{"compound": "CCCC on the Si-terminated (111) surface of CoSi2", "method": "optB88-vdW//rev-vdW-DF2", "remark": "the same calculation in rev-vdW-DF2 missed its lab check; the surface itself rearranges", "formation energy (against CH4(g) and H2(g)) [eV]": 7.90}
{"compound": "the reaction Ru(CH3)Cl3* → RuCl3* + CH3* on Ru(0001)", "method": "r2SCAN+rVV10//rev-vdW-DF2", "remark": "the same calculation in rev-vdW-DF2 missed its lab check; further bonds break past the saddle", "activation barrier from the adsorbed reactant [eV]": 0.50}
{"compound": "a-Al3Sc", "system": "melt-quenched", "method": "PBEsol", "remark": "a learned potential made the glass", "density [g/cm³]": 2.88, "volume change from the Pm-3m crystal with as many atoms (uncertain by 0.5 points or more) [%]": 7.2}
{"compound": "amorphous Ga-Zn-O with Ga:Zn = 2:1", "system": "O atom (bonded to 3 Ga; 2.69 Å from the defect) at an O vacancy (charge +2; the missing O was bonded to 2 Ga and 1 Zn; nearest metals Zn at 2.6 Å, Ga at 2.9 Å, Ga at 3.0 Å, Ga at 3.1 Å and Ga at 3.2 Å)", "method": "LAK on r2SCAN geometries", "remark": "such values missed their lab check; a learned potential made the glass", "quadrupole coupling C_Q of ¹⁷O [MHz]": 5.25}
{"compound": "gas-phase ion-pair formation e⁻ + ZrCp(OH) → ZrCp⁺ + OH⁻ + e⁻", "method": "ωB97M-V//ωB97X-D3(BJ)", "remark": "not checked against measurements", "thermochemical threshold energy at 0 K [eV]": 9.32}
{"compound": "Rh growth on Rh(211) by thermal ALD with alternating pulses of Rh(acac)3 and CH3OH", "system": "doses: 10 Pa for 2 s then 100 Pa for 10 s, with 5 s purges, acac: acetylacetonate", "method": "a mean-field microkinetic model on RPBE//rev-vdW-DF2 (worse than guessing on published processes)", "remark": "this model missed its lab check; every site acts as a step edge in the model; the model has no sink for the precursor's carbon, so any that stays limits growth; saturation is unsure, as dense layers rebuild the surface; no growth of Rh; that may be false, as this functional puts deposition too far uphill", "net Rh growth per cycle (100 °C) [atoms/nm²]": 0.00, "net Rh growth per cycle (200 °C) [atoms/nm²]": 0.00, "net Rh growth per cycle (300 °C) [atoms/nm²]": 0.00, "net Rh growth per cycle (400 °C) [atoms/nm²]": 0.00}
{"compound": "substitutional As at a Si dangling-bond site back-bonded to three N atoms near the SiO2/Si3N4 interface", "system": "2.0 Å into the amorphous Si3N4 from interface 1", "method": "TASK", "remark": "one site in one model; a metastable level in HSE06; the glass itself may hold the carrier; the same calculation in HSE06 missed its lab check", "transition level above valence band of amorphous Si3N4 (0/-1) [eV]": 4.13}
{"compound": "a free-standing (001) film of 6 cation layers cut from polar orthorhombic (Pca21) ZrO2", "system": "polar axis c, with 1 × (O added as a peroxide) on each face per 27 Å² cell, faces named by its polarization as cut", "method": "one-shot HSE06 on r2SCAN+rVV10 orbitals and geometries", "remark": "not checked against measurements; the film left that phase as it relaxed, and what it became depends on the search", "excess energy per surface area (mean of both faces, relative to the crystal and free O2 at 0 K) [J/m²]": 1.502, "energy relative to the bulk monoclinic (P21/c) phase and free O2 at 0 K [meV per cation]": 479.4}
{"compound": "P21/c HfO2 with 50% Zr on the cation sublattice in a layered arrangement that sequentially fills neighboring cation planes normal to the polar-phase a axis", "system": "stress-free, Hf16Zr16O64 cell", "method": "r2SCAN+rVV10", "shortest edge of the pseudocubic cell [Å]": 5.108, "middle edge of the pseudocubic cell [Å]": 5.208, "longest edge of the pseudocubic cell [Å]": 5.274}
{"compound": "TiAl3", "space_group": "I4/mmm", "system": "Ge on Ti's site, rich limits set by the pure elements or spontaneous vacancies, ignoring other compounds", "method": "PBEsol on r2SCAN geometries", "remark": "not checked against measurements", "solution energy (Ti-rich, Ge from bulk Ge) [eV]": 2.57, "solution energy (Al-rich, Ge from bulk Ge) [eV]": 0.96}
{"compound": "gaseous Ge(OtBu)2", "method": "ωB97M-V//PBE0-D3(BJ)", "ground-state spin multiplicity": 1}
{"compound": "pair of neutral B and Re atoms in vacuum", "system": "lowest electronic state found, classical scattering by the repulsive part of the potential, B striking Re at rest, by laboratory energy", "method": "scalar-relativistic r2SCAN", "remark": "not checked against measurements", "nuclear stopping cross section (at 106 eV) [eV Å²]": 27.6, "nuclear stopping cross section (at 317 eV) [eV Å²]": 48.6, "nuclear stopping cross section (at 1058 eV) [eV Å²]": 78.5, "nuclear stopping cross section (at 3174 eV) [eV Å²]": 108}
{"compound": "unpassivated Si(100) surface, p(2×2) reconstruction with buckled dimers", "system": "etch step CF4(g) → CF3 (on 1 Si) + F (on 1 Si) (CF4 breaking its C-F bond), 1.18 nm² cell", "method": "RPBE//r2SCAN+rVV10", "remark": "not checked against measurements", "adsorption energy before reaction (negative if bound) [eV]": 0.15, "reaction energy (from the separated reactants to the product) [eV]": -2.24}
{"compound": "fully strained AlAs on GaAs(001)", "system": "interface 2", "method": "HISS", "remark": "not checked against measurements", "conduction band offset (CBM of AlAs less that of GaAs) [eV]": 0.09}
{"compound": "amorphous indium gallium zinc oxide with an atomic ratio of In:Ga:Zn = 3:1:1", "system": "In atom (bonded to 5 O at 2.05 to 2.19 Å), defect-free, quenched sample 4", "method": "r2SCAN with semicore states", "remark": "such values missed their lab check, which had only other elements; a learned potential made the glass", "quadrupole coupling C_Q of ¹¹⁵In [MHz]": 363}
{"compound": "rutile TiO2 with 1 La for Ti and 1 F for O in 8 formula units", "system": "lowest arrangement found, stress-free, space group P1, the ideal rutile cell's axes a ≤ b", "method": "PBEsol", "remark": "the same calculation in r2SCAN+rVV10 missed its lab check; the rutile cell is partly reconstructed; the cell is polar, so this may be a frozen ferroelectric's response; undoped rutile TiO2 comes out much too soft", "soft-mode frequency along a [cm-1]": 211, "soft-mode frequency along b [cm-1]": 211, "soft-mode frequency along c [cm-1]": 205, "soft-mode share of the ionic permittivity along a": 0.22, "soft-mode share of the ionic permittivity along b": 0.19, "soft-mode share of the ionic permittivity along c": 0.14}
{"compound": "CoSi", "space_group": "P2_13, cubic", "system": "carbon trapped by the cobalt vacancy, C next to 2 Co and 4 Si", "method": "RPBE on rescaled r2SCAN geometries", "remark": "not checked against measurements", "binding energy of interstitial C to the vacancy (positive if they attract, without zero-point energy) [eV]": 0.61, "binding energy of interstitial C to the vacancy (positive if they attract, with zero-point energy from r2SCAN) [eV]": 0.64}
{"compound": "non-crystalline SiO2 with 4.1 surface OH groups per square nanometer", "system": "reaction [C2H2N3]* + HfCp(NMe2)3 → NMe2* + [C2H2N3]Hf(C5H5)(NMe2)2 (HfCp(NMe2)3 = (cyclopentadienyl)tris(dimethylamido)hafnium) at a full inhibitor layer of 1,2,4-triazole (bound by triazole + OH* → C2H2N3* + H2O; 3.4 per nm²), less one molecule per cell,, 1.45 nm² cell, gas at 10 Pa", "method": "transition-state theory on r2SCAN+rVV10", "remark": "not checked against measurements; a higher saddle may lie on the way; an unconfirmed saddle; one patch of a glass that a learned potential made; the slab has a lower form; with estimated vibrations", "log10 of the prefactor of the reaction from the adsorbed state in s⁻¹ (250 °C)": 11.3, "log10 of the rate constant of the reaction from the adsorbed state in s⁻¹ (250 °C)": 5.1}
{"compound": "interstitial C at the interfaces of SiO2 with both polar surfaces of 4H-SiC", "system": "1.0 Å into the amorphous SiO2 from interface 1, the Si face, (0001), of 4H-SiC against SiO2, bonded to 1 H + 1 O + 1 Si at charge +2, bonded to 1 O + 3 Si at charge -2", "method": "r2SCAN", "remark": "one site in one model; one charge is only metastable; includes a wider rearrangement of the stack; the defect moves or rebonds away from this site; the same calculation in HSE06 missed its lab check", "transition level above valence band of 4H-SiC (0/-1) [eV]": 3.69}
{"compound": "F occupying the oxygen site in amorphous 4:1:1 In-Ga-Zn oxide", "system": "at an O site originally bonded to In at 2.08 Å, In at 2.12 Å, In at 2.13 Å, Fermi level at the conduction band minimum, against ½F2 and ½O2", "method": "DD-PBE0", "remark": "a learned potential made the glass; not checked against measurements; one site in one model; the ion has left its site, so it's more like an interstitial near a neutral vacancy; includes a lasting rearrangement of the glass", "formation energy (charge -1) [eV]": -0.20}
{"compound": "amorphous In-Zn-O with In:Zn = 1:3", "system": "Zn atom (bonded to 4 O; 3.29 Å from the defect) at an O vacancy (charge +2; the missing O was bonded to 4 Zn; nearest metals Zn at 2.4 Å, Zn at 2.5 Å, Zn at 2.6 Å, Zn at 2.6 Å and Zn at 3.3 Å)", "method": "HSE06 on r2SCAN geometries", "remark": "such values missed their lab check; a learned potential made the glass; includes a lasting rearrangement of the glass", "quadrupole coupling C_Q of ⁶⁷Zn [MHz]": 18.2}
{"compound": "BuPO3H2 adsorbed on bare Cu(111)", "system": "coverage 0.67 per nm², intact", "method": "vdW-DF2", "shortest bond from adsorbate O to surface Cu [Å]": 2.19}
{"compound": "tetragonal (P42/nmc) HfO2 with Gd on 12.5% of the cation sites, Si on 6.25% of the cation sites and compensating vacancies on 3.12% of the O sites", "system": "stress-free, one quasi-random Hf26Gd4Si2O62 cell", "method": "HSE06", "remark": "not checked against measurements; the tetragonal cell is distorted, and is tetragonal only on average; 4f levels left out", "theoretical band gap (counting any defect levels) [eV]": 6.03}
{"compound": "the gas-phase dissociation EtNH2⁺ → NH2CH2CH2 + H⁺", "system": "parent molecule: ethylamine", "method": "ωB97M-V//ωB97X-D3(BJ)", "remark": "not checked against measurements", "dissociation energy at 0 K [eV]": 9.03}